{"formula": "amorphous InZnO_x (In/Zn = 1/1)", "case": "In atom (with a share of the trapped electrons; neighbours O at 2.06, 2.20, 2.43 and 2.46 Å; nearest metal Zn at 2.79 Å; 1.67 Å from the defect) at an O vacancy (charge 0; the missing O was bonded to 1 In and 3 Zn; nearest metals In at 1.7 Å, Zn at 1.7 Å, Zn at 1.7 Å, Zn at 2.6 Å and Zn at 3.3 Å)", "xc": "r²SCAN", "remark": "such values missed their lab check, which had only other elements; a learned potential made the glass; the sign means little, as η is near 1", "nuclear quadrupole interaction constant C_Q(¹¹⁵In) [MHz]": 294, "η (EFG)": 0.98}
{"formula": "amorphous InGaZnO4 of low density (5.53 g/cm³)", "case": "In atom (bonded to 6 O; to 5 O without the defect; 2.50 Å from the defect) at interstitial H (charge -1; as a hydroxyl; nearest metals In at 2.5 Å, In at 2.7 Å, Zn at 2.7 Å, In at 2.7 Å and In at 2.9 Å)", "xc": "LAK on r²SCAN geometries", "remark": "such values missed their lab check, which had only other elements; a learned potential made the glass; metals trap two of the electrons, and in HSE06 such forms are almost never as stable as charge +1; includes a lasting rearrangement of the glass", "nuclear quadrupole interaction constant C_Q(¹¹⁵In) [MHz]": -160}
{"formula": "amorphous InZnO_x (In/Zn = 1/3)", "case": "In atom (bonded to 5 O; 2.78 Å from the defect) at an O vacancy holding two H (charge 0; as two H on metals; the missing O was bonded to 3 In and 1 Zn; nearest metals In at 2.1 Å, Zn at 2.1 Å, In at 2.2 Å, In at 2.6 Å and Zn at 2.9 Å)", "xc": "LAK on r²SCAN geometries", "remark": "such values missed their lab check, which had only other elements; a learned potential made the glass", "nuclear quadrupole interaction constant C_Q(¹¹⁵In) [MHz]": 202}
{"formula": "amorphous In-Zn oxide (In:Zn = 2:1)", "case": "In atom (bonded to 6 O; 3.29 Å from the defect) at interstitial H (charge -1; as H on metal; nearest metals Zn at 1.7 Å, In at 2.0 Å, Zn at 2.7 Å, In at 2.8 Å and In at 3.2 Å)", "xc": "HSE06 on r²SCAN geometries", "remark": "such values missed their lab check, which had only other elements; a learned potential made the glass; usually not the lowest form at this charge", "nuclear quadrupole interaction constant C_Q(¹¹⁵In) [MHz]": 117}
{"formula": "amorphous In-Ga-Zn oxide (In:Ga:Zn = 3:1:2)", "case": "In atom (bonded to 5 O; 2.73 Å from the defect) at an O vacancy (charge +2; the missing O was bonded to 3 In; nearest metals In at 2.1 Å, In at 2.2 Å, In at 2.6 Å, In at 2.7 Å and Zn at 3.6 Å)", "xc": "LAK on r²SCAN geometries", "remark": "such values missed their lab check, which had only other elements; a learned potential made the glass", "nuclear quadrupole interaction constant C_Q(¹¹⁵In) [MHz]": 118}
{"formula": "amorphous indium gallium zinc oxide with an atomic ratio of In:Ga:Zn = 2:2:1", "case": "In atom (neighbours O at 2.12, 2.13, 2.18, 2.20 and 2.34 Å; H at 1.86 Å; nearest metal In at 3.04 Å; 1.86 Å from the defect) at interstitial H (charge -1; as H on metal; nearest metals In at 1.9 Å, In at 2.0 Å, Ga at 2.6 Å, Ga at 3.1 Å and In at 3.1 Å)", "xc": "HSE06 on r²SCAN geometries", "remark": "such values missed their lab check, which had only other elements; a learned potential made the glass; usually not the lowest form at this charge", "nuclear quadrupole interaction constant C_Q(¹¹⁵In) [MHz]": -125, "η (EFG)": 0.33}
{"formula": "amorphous indium gallium zinc oxide with an atomic ratio of In:Ga:Zn = 10:1:1", "case": "In atom (bonded to 6 O at 2.14 to 2.43 Å), no defects, quench #2", "xc": "r²SCAN with semicore states", "remark": "such values missed their lab check, which had only other elements; a learned potential made the glass; the sign means little, as η is near 1", "nuclear quadrupole interaction constant C_Q(¹¹⁵In) [MHz]": 214}
{"formula": "amorphous indium gallium zinc oxide with an atomic ratio of In:Ga:Zn = 2:1:1", "case": "In atom (with a share of the trapped electrons; neighbours O at 2.17 and 2.23 Å; nearest metal Ga at 3.01 Å; 3.64 Å from the defect) at an O vacancy holding one H (charge -1; as H on metal; the missing O was bonded to 1 In and 2 Ga; nearest metals Ga at 1.8 Å, In at 2.1 Å, Ga at 2.7 Å, In at 3.2 Å and Zn at 3.3 Å)", "xc": "r²SCAN", "remark": "such values missed their lab check, which had only other elements; a learned potential made the glass; it may ionize in a larger cell; metals trap two of the electrons, and in HSE06 such forms are almost never as stable as charge +1; includes a lasting rearrangement of the glass", "nuclear quadrupole interaction constant C_Q(¹¹⁵In) [MHz]": 292, "η (EFG)": 0.83}
{"formula": "amorphous indium gallium zinc oxide with an atomic ratio of In:Ga:Zn = 2:1:2", "case": "In atom (bonded to 4 O and 1 H; to 5 O without the defect; 1.89 Å from the defect) at an O vacancy holding one H (charge -1; as H on metal; the missing O was bonded to 3 In and 1 Ga; nearest metals Ga at 1.6 Å, In at 2.2 Å, In at 2.4 Å, In at 2.5 Å and Ga at 3.4 Å)", "xc": "r²SCAN", "remark": "such values missed their lab check, which had only other elements; a learned potential made the glass; the structure isn't a minimum in HSE06; it may ionize in a larger cell; metals trap two of the electrons, and in HSE06 such forms are almost never as stable as charge +1", "nuclear quadrupole interaction constant C_Q(¹¹⁵In) [MHz]": 184, "η (EFG)": 0.81}
{"formula": "amorphous In-Ga-Zn oxide (In:Ga:Zn = 4:2:3)", "case": "In atom (bonded to 4 O; 3.99 Å from the defect) at an O vacancy holding one H (charge -1; as H on metal; the missing O was bonded to 2 In and 1 Ga; nearest metals In at 1.9 Å, In at 2.1 Å, Ga at 2.9 Å, In at 3.1 Å and Ga at 3.2 Å)", "xc": "r²SCAN", "remark": "such values missed their lab check, which had only other elements; a learned potential made the glass; it may ionize in a larger cell; metals trap two of the electrons, and in HSE06 such forms are almost never as stable as charge +1; includes a lasting rearrangement of the glass", "nuclear quadrupole interaction constant C_Q(¹¹⁵In) [MHz]": 367, "η (EFG)": 0.48}
{"formula": "amorphous indium gallium zinc oxide with an atomic ratio of In:Ga:Zn = 1:2:1", "case": "In atom (bonded to 6 O at 2.10 to 2.29 Å), no defects, quench #3", "xc": "r²SCAN", "remark": "such values missed their lab check, which had only other elements; a learned potential made the glass", "nuclear quadrupole interaction constant C_Q(¹¹⁵In) [MHz]": 95, "η (EFG)": 0.89}
{"formula": "amorphous In-Ga-Zn oxide (In:Ga:Zn = 3:1:1)", "case": "In atom (bonded to 5 O at 2.07 to 2.26 Å), defect-free, quenched sample 1", "xc": "r²SCAN", "remark": "such values missed their lab check, which had only other elements; a learned potential made the glass", "nuclear quadrupole interaction constant C_Q(¹¹⁵In) [MHz]": 181, "η (EFG)": 0.25}
{"formula": "amorphous InGaO_x (In/Ga = 2/1)", "case": "In atom (bonded to 5 O; 2.91 Å from the defect) at interstitial H (charge -1; as a hydroxyl; nearest metals In at 2.5 Å, Ga at 2.5 Å, In at 2.6 Å, In at 2.6 Å and In at 2.9 Å)", "xc": "LAK on r²SCAN geometries", "remark": "such values missed their lab check, which had only other elements; a learned potential made the glass; it may ionize in a larger cell; metals trap two of the electrons, and in HSE06 such forms are almost never as stable as charge +1; includes a lasting rearrangement of the glass", "nuclear quadrupole interaction constant C_Q(¹¹⁵In) [MHz]": 251}
{"formula": "amorphous In-Ga-Zn oxide (In:Ga:Zn = 2:3:1)", "case": "In atom (bonded to 6 O; 3.26 Å from the defect) at interstitial H (charge -1; as a hydroxyl; nearest metals Ga at 2.5 Å, In at 2.5 Å, Ga at 2.6 Å, Ga at 3.0 Å and Ga at 3.0 Å)", "xc": "r²SCAN", "remark": "such values missed their lab check, which had only other elements; a learned potential made the glass; it may ionize in a larger cell; metals trap two of the electrons, and in HSE06 such forms are almost never as stable as charge +1", "nuclear quadrupole interaction constant C_Q(¹¹⁵In) [MHz]": 164, "η (EFG)": 0.78}
{"formula": "amorphous indium gallium zinc oxide with an atomic ratio of In:Ga:Zn = 5:1:3", "case": "In atom (bonded to 5 O; 3.76 Å from the defect) at an O vacancy (charge +2; the missing O was bonded to 3 In and 1 Zn; nearest metals In at 2.3 Å, In at 2.7 Å, Zn at 2.7 Å, In at 2.8 Å and In at 3.4 Å)", "xc": "LAK on r²SCAN geometries", "remark": "such values missed their lab check, which had only other elements; a learned potential made the glass; includes a lasting rearrangement of the glass", "nuclear quadrupole interaction constant C_Q(¹¹⁵In) [MHz]": -236}
{"formula": "amorphous indium gallium zinc oxide with an atomic ratio of In:Ga:Zn = 1:1:2", "case": "In atom (bonded to 6 O at 2.11 to 2.27 Å), no defects, quench #4", "xc": "HSE06 on r²SCAN geometries", "remark": "such values missed their lab check, which had only other elements; a learned potential made the glass", "nuclear quadrupole interaction constant C_Q(¹¹⁵In) [MHz]": -182}
{"formula": "amorphous In-Zn oxide (In:Zn = 5:1)", "case": "In atom (bonded to 6 O; 3.76 Å from the defect) at an O vacancy holding two H (charge +2; as one H on metal and a hydroxyl; the missing O was bonded to 4 In and 1 Zn; nearest metals Zn at 2.0 Å, In at 2.3 Å, In at 2.6 Å, In at 2.7 Å and In at 2.8 Å)", "xc": "r²SCAN", "remark": "such values missed their lab check, which had only other elements; a learned potential made the glass", "nuclear quadrupole interaction constant C_Q(¹¹⁵In) [MHz]": 209, "η (EFG)": 0.64}
{"formula": "amorphous indium gallium zinc oxide with an atomic ratio of In:Ga:Zn = 4:1:1", "case": "In atom (bonded to 5 O; 3.20 Å from the defect) at interstitial H (charge +1; as a hydroxyl; nearest metals In at 2.6 Å, In at 2.6 Å, In at 2.7 Å, In at 3.2 Å and In at 3.5 Å)", "xc": "r²SCAN", "remark": "such values missed their lab check, which had only other elements; a learned potential made the glass; the structure isn't a minimum in HSE06", "nuclear quadrupole interaction constant C_Q(¹¹⁵In) [MHz]": 273, "η (EFG)": 0.54}
{"formula": "amorphous InGaO_x (In/Ga = 1/1)", "case": "In atom (neighbours O at 2.00, 2.05, 2.07 and 2.11 Å; nearest metal In at 3.16 Å; 2.55 Å from the defect) at interstitial H (charge +1; as a hydroxyl; nearest metals In at 2.6 Å, In at 2.7 Å, Ga at 2.8 Å, In at 2.8 Å and Ga at 2.9 Å)", "xc": "r²SCAN", "remark": "such values missed their lab check, which had only other elements; a learned potential made the glass", "nuclear quadrupole interaction constant C_Q(¹¹⁵In) [MHz]": 302, "η (EFG)": 0.45}
{"formula": "amorphous indium gallium zinc oxide with an atomic ratio of In:Ga:Zn = 1:1:4", "case": "In atom (bonded to 6 O at 2.11 to 2.42 Å), no defects, quench #1", "xc": "HSE06 on r²SCAN geometries", "remark": "such values missed their lab check, which had only other elements; a learned potential made the glass; the sign means little, as η is near 1", "nuclear quadrupole interaction constant C_Q(¹¹⁵In) [MHz]": -242}
{"formula": "In2O3 in the amorphous state", "case": "In atom (bonded to 6 O; 3.91 Å from the defect) at an O vacancy (charge +2; the missing O was bonded to 3 In; nearest metals In at 2.1 Å, In at 2.1 Å, In at 2.3 Å, In at 3.5 Å and In at 3.6 Å)", "xc": "HSE06 on r²SCAN geometries", "remark": "such values missed their lab check, which had only other elements; a learned potential made the glass; includes a lasting rearrangement of the glass", "nuclear quadrupole interaction constant C_Q(¹¹⁵In) [MHz]": 224}
{"formula": "amorphous InGaO_x (In/Ga = 1/5)", "case": "In atom (bonded to 5 O; 3.48 Å from the defect) at an O vacancy (charge 0; the missing O was bonded to 1 In and 3 Ga; nearest metals Ga at 1.3 Å, In at 2.2 Å, Ga at 2.4 Å, Ga at 3.0 Å and In at 3.5 Å)", "xc": "r²SCAN", "remark": "such values missed their lab check, which had only other elements; a learned potential made the glass", "nuclear quadrupole interaction constant C_Q(¹¹⁵In) [MHz]": -191, "η (EFG)": 0.23}
{"formula": "amorphous InZnO_x (In/Zn = 1/5)", "case": "In atom (bonded to 6 O at 2.13 to 2.25 Å), no defects, quench #2", "xc": "HSE06 on r²SCAN geometries", "remark": "such values missed their lab check, which had only other elements; a learned potential made the glass", "nuclear quadrupole interaction constant C_Q(¹¹⁵In) [MHz]": 96}